Computed values

Formula	Space group	Functional	V/N [Å³ per atom]
VRhPt2	Ama2	r²SCAN	14.3
TaNb2B2	P4/mbm	r²SCAN	12.7
Au7Zn	Fm-3m	r²SCAN	17.2
Cu2Cd Laves phase	P63/mmc	r²SCAN	14.3